Calculated properties

- Ga on Al's site near the interface of Al2O3 on GaN(0001), 4.9 Å into the amorphous Al2O3 from interface 2, the N face, (000-1), of GaN against Al2O3, at a site bonded to 5 O: HISS (remark: one site in one model; includes a wider rearrangement of the stack; not converged with the cell's size; the same calculation in HSE06 missed its lab check) effective correlation energy U_eff at charge state -1 -1.95 eV
- clean GaN(10-10) surface, surface Ga atom (bonded to 4 N, and to Ga of the adsorbate; 1.1 Å below the adsorbate-free surface's top heavy atom) beside reacted GaMe3 (split into CH3Ga (on Ga and N) and 2 × CH3 (on Ga)), coverage 1.01 per nm²: r2SCAN+rVV10 (remark: other products may be lower) shortest Ga-N bond distance 1.86 angstrom, max. Ga-N bond distance 1.95 angstrom, distance from Ga to the bonded Ga atom of the adsorbate 2.51 angstrom
- gaseous Al(NH2)3, name: triamidoaluminium: G0W0@ωB97X-D3(BJ)//ωB97X-D3(BJ) (remark: not checked against measurements) negative of the energy of occupied level 2 relative to vacuum, counted from the highest, degenerate levels grouped 10.5 eV, negative of the energy of occupied level 3 relative to vacuum, counted from the highest, degenerate levels grouped 13.3 eV, negative of the energy of occupied level 4 relative to vacuum, counted from the highest, degenerate levels grouped 15.6 eV, negative of the energy of occupied level 5 relative to vacuum, counted from the highest, degenerate levels grouped 15.9 eV, negative of the energy of occupied level 6 relative to vacuum, counted from the highest, degenerate levels grouped 16.3 eV, negative of the energy of occupied level 7 relative to vacuum, counted from the highest, degenerate levels grouped 25.9 eV
- Nb4N3 [I4/mmm, tetragonal], Ge diffusion by exchange with a vacancy, on Nb's site, paired with a vacancy of Nb: optB86b-vdW on r2SCAN geometries (remark: the same calculation in r2SCAN missed its lab check) activation energy of diffusion at a fixed vacancy concentration 3.07 eV
- low-density amorphous InGaZnO4 (5.53 g/cm³), O atom (of a hydroxyl; neighbours In at 2.06 Å (which has 5 O), In at 2.10 Å (6 O); H at 0.988 Å; 0.99 Å from the defect) at interstitial H (charge +1; as a hydroxyl; nearest metals In at 2.6 Å, In at 2.6 Å, Ga at 2.8 Å, Zn at 3.1 Å and In at 3.1 Å): r2SCAN with half a core hole (remark: such values missed their lab check; a learned potential made the glass; includes a lasting rearrangement of the glass) change in oxygen K-edge X-ray absorption onset energy from that of the same atom without the defect 1.41 eV, change in oxygen K-edge X-ray absorption centroid energy from that of the same atom without the defect 1.64 eV
- monoclinic ZrO2 [P21/c], Cl on O's site next to Sr on Zr's site, in its lowest form at each charge: DFT-HSE06 (remark: the supercell may bias an open shell's anisotropy; unreliable, as a carrier is only weakly bound; not checked against measurements) hydrostatic strain-induced shift in formation energy for charge state q = -2 at ΔV/V = -1.5%, with EF at the valence band maximum 341 meV, hydrostatic strain-induced shift in formation energy for charge state q = -2 at ΔV/V = +1.5%, with EF at the valence band maximum -347 meV, formation energy at -2% (001) biaxial strain relative to the unstrained crystal, charge state -2, Fermi level at the valence band maximum 1237 meV, formation energy at +2% (001) biaxial strain relative to the unstrained crystal, charge state -2, Fermi level at the valence band maximum -1027 meV, strain-induced shift in formation energy for charge state q = -2 with EF at the valence band maximum, uniaxial stress along [100], ε = -1% 152 meV, strain-induced shift in formation energy for charge state q = -2 with EF at the valence band maximum, uniaxial stress along [100], ε = +1% -163 meV
- O vacancy near the amorphous La2O3/amorphous SiO2 interface, 3.1 Å into the amorphous La2O3 from interface 1: HISS (remark: one site in one model; shallow levels aren't counted; a lower structure may be missing) stable defect charge at EF − EV = 0, with EV that of a-La2O3 2 e, charge state of lowest formation energy at the conduction band minimum of amorphous La2O3 -1 e
- beta-silicon nitride, Rh_Si defect, charge -2, spin 3/2, about Cs symmetry, nucleus: N with 3 Si at 1.71 to 1.74 Å, 4.53 Å from the atom with the most spin: r2SCAN on HSE06 geometries ¹⁴N nuclear quadrupole coupling constant -2.27 MHz, net spin within the atom's Voronoi cell 0.015 electrons
- clean InAs(110) surface, etch step *InBr + Br2(g) → *InBr-Br + Br (on 1 As), where Br is shared with In (Br2 splitting its Br-Br bond; once the site has reacted with 1 Br2), 1.57 nm² cell: ωB97M-V//r2SCAN+rVV10 (remark: not checked against measurements; a barrierless path may exist; a higher saddle may lie on the way; a lower path may exist; other bonds change too; the product isn't quite the equation's; the saddle covers only a later part of the step; the saddle covers only part of the step) activation energy of the reverse reaction 0.00 eV
- (101)-oriented alpha-cristobalite SiO2 with 4.9 surface NH2 sites per nm², band of the antisymmetric Si-C stretch of CH3 bonded to Si (mixed with the symmetric Si-N stretch of NH bonded to two Si; the higher in wavenumber of 2 such; one mode per cell) at the reacting site after the step N-H* + SiMe3(NMe2) → N-SiMe3* + HNMe2, 1.6 nm² cell: r2SCAN+rVV10 (remark: such values missed their lab check in r2SCAN+rVV10; one of several forms of this termination; the product may have lower forms) wave number (harmonic) 723 1/cm
- HZO [Pc, monoclinic], Ag_Hf defect, net spin 2 μB at charge +1 and 1 μB at charge 0, in a metastable form at charge 0: DFT-r2SCAN (remark: the same atoms are lower as another defect; the spin is unsure; one charge would lose its carrier to a band; the host also self-traps holes; from an extrapolated curve; such barriers missed their lab check, and real ones can be far lower) classical h⁺ capture barrier (CCD curve crossing, q_initial = 0) 0.20 eV, hole capture barrier from Marcus theory (initial charge state 0) 0.21 eV
- amorphous-phase In2O3, O atom (bonded to 4 In at 2.10 to 2.34 Å) (the lower in coupling of 2 such), defect-free, quenched sample 6: HSE06 on r2SCAN geometries (remark: such values missed their lab check; a learned potential made the glass) ¹⁷O quadrupolar coupling constant C_Q -1.70 MHz
- elementary step Al(CH3)Cl2* + * → AlCl2* + CH3* on Al-terminated Ni2Al3(10-11): harmonic transition-state theory on optB88-vdW//rev-vdW-DF2 (remark: the same calculation in rev-vdW-DF2 missed its lab check on barriers) log10(kf/s⁻¹) at 200 °C 5.3, log10(kf/s⁻¹) at 300 °C 6.5, log10(kf/s⁻¹) at 400 °C 7.3, log10 kb (s⁻¹ per site, unit coverages) at 300 °C 8.9, log10 of the reactive uptake coefficient per gas-surface collision at T = 300 °C 0.0
- rutile germanium dioxide, Cu_Ge defect, charge +1, spin 2, about C2v symmetry, nucleus: Ge with 6 O at 1.82 to 1.98 Å, 2.94 Å from the atom with the most spin, mean of 2 alike: DD-PBE0 on HSE06 geometries (remark: the isotropic part lacks core polarization) isotropic ⁷³Ge hyperfine constant 3.29 MHz, ⁷³Ge axial hyperfine parameter b (defined by A∥ = a + 2b) -0.09 MHz
- gaseous TiCl3(OEt), name: trichloro(ethoxo)titanium: ωB97M-V//ωB97X-D3(BJ) (remark: not checked against measurements; unsure, as CCSD(T) disagrees) electron affinity E(optimized neutral) − E(optimized anion) 2.41 eV, vertical detachment energy (VDE) of the anion 3.00 eV
- single tin atom on the (100) face of tungsten: RPBE (remark: the same calculation in r2SCAN+rVV10 missed its lab check on metal adatoms) atomic adsorption energy with respect to the isolated atom (negative means binding) -4.544 eV
- Ge(100)-2×1 with the dangling bond of every dimer atom saturated by one H, etch step Br2(g) → Br (held as an anion, near the surface but with no covalent bond to it) + Br (on a further Ge and a further Ge), with the surface's Ge-Ge parted (the first reaction of Br2 near the Ge-Ge back bond of (*Ge)2GeBr2; once the site has reacted with 1 HBr), 1.28 nm² cell: r2SCAN+rVV10 Δμz per cell (TS − initial surface, z pointing out of the surface) -0.52 e Å, outward supercell dipole with surface-bound products minus that of the starting surface -0.28 e Å
- tetragonal P42/nmc Hf0.75Zr0.25O2 with Ge substituting 3.12% of the cations, stress-free, one quasi-random Hf23Zr8GeO64 cell: r2SCAN+rVV10 volumetric mass density 9.310 g cm⁻³, effective polar phonon wavenumber 172 1/cm
- amorphous Hf0.5Zr0.5O2/amorphous SiO2 heterostructure, Hf atom (bonded to 6 O at 2.02 to 2.22 Å and 1 H at 2.20 Å; bonded to the added H; 3.4 Å into the amorphous Hf0.5Zr0.5O2 from the interface) at interstitial H (charge -2; spin moment 1 μB; 4.5 Å into the amorphous Hf0.5Zr0.5O2 from the interface) in a stack: DFT-HSE06 (remark: one small model of the interface; includes a wider rearrangement of the stack) IAO-derived net atomic charge q(Hf) in the ground state 1.45 e
- Si(100)-(2×1) slab with one OH at the same end of every dimer in a row and one H at the opposite end, surface O atom (bonded to Si, and to Ga of the adsorbate; level with the adsorbate-free surface's top heavy atom) beside the adsorbed product of the step O-H* + GaMe3 → O-GaMe2* + CH4, coverage 0.85 per nm²: HSE06 ΔSCF on r2SCAN+rVV10 geometries (remark: its lab check passed, but had no case like this; the surface is metastable, as it has a lower form; the product may have lower forms) O 1s core ionization energy (relative to the vacuum level of the surface with no adsorbate, calibrated using one experimental peak) 534.56 eV
- decomposition of chemisorbed or physisorbed CH3CH(CH3)CH3 to surface-bound CH3C(CH3)CH3 and H on Al/Ru-terminated RuAl(110): harmonic transition-state theory on rev-vdW-DF2 (remark: this method missed its lab check on barriers) log10(kf/s⁻¹) at 200 °C 4.4, log10(kf/s⁻¹) at 300 °C 5.8, log10(kf/s⁻¹) at 400 °C 6.8, log10 kb (s⁻¹ per site, unit coverages) at 300 °C 7.4, log10 of the reactive uptake coefficient per gas-surface collision at T = 300 °C -4.8
- free-standing α-Al2O3(01-12) thin film (corundum, R-3c, 8 cation layers), indexed on a 4.8 × 4.8 × 13.0 Å cell, 2×2 cell, bare, doped with 1 La for Al per 97 Å² cell, dopants in the second cation layer: PBEsol on r2SCAN+rVV10 geometries (remark: the same calculation in r2SCAN+rVV10 missed its lab check) dopant segregation energy (mid-film reference, negative when segregation is favored) -0.971 eV per La
- gaseous ZnPh2, name: diphenylzinc: G0W0@ωB97X-D3(BJ)//ωB97X-D3(BJ) (remark: not checked against measurements) negative of the energy of occupied level 2 relative to vacuum, counted from the highest, degenerate levels grouped 9.4 eV, negative of the energy of occupied level 3 relative to vacuum, counted from the highest, degenerate levels grouped 10.9 eV, negative of the energy of occupied level 4 relative to vacuum, counted from the highest, degenerate levels grouped 12.0 eV, negative of the energy of occupied level 5 relative to vacuum, counted from the highest, degenerate levels grouped 12.3 eV, negative of the energy of occupied level 6 relative to vacuum, counted from the highest, degenerate levels grouped 13.3 eV, negative of the energy of occupied level 7 relative to vacuum, counted from the highest, degenerate levels grouped 13.5 eV
- adsorbate-free Rh(111) surface, ordered monolayer of the phosphonic acid C11H23O3P (R-PO(OH)2 → RPO3H* + ½ H2, R = undec-10-enyl), 4.02 molecules per nm², 1 per cell: BEEF-vdW on rev-vdW-DF2 geometries (remark: this kind of calculation missed its lab check; such changes were mostly too negative) ΔΦ -1.26 eV